{"compound": "ZrMnZn3Cu", "space_group": "R3m", "method": "HSEsol", "remark": "doubtful: it includes the strain energy of another functional's geometry", "ΔH_mix relative to ZrMnZn4 (F-43m) and ZrMnCu4 (F-43m) [meV/atom]": -28.27}